Computed values

Within rev-vdW-DF2 on r2SCAN+rVV10 geometries, one Cl2 molecule in densified amorphous SiO2 (at one cell's bottleneck, in a ring of 9 Si and 9 O atoms, centred 1.83 Å from the nearest atom of the undisturbed glass, closest contact Cl to O 2.48 Å) (remark: not checked against measurements; the glass is a bond-switching model; for the intact gas, which may also react with the glass) is found to have a percolation barrier for permeation through the glass, measured from the free gas of 3.81 eV and an energy barrier for diffusion along the easiest path through the glass (highest point minus lowest-energy site) of 2.79 eV.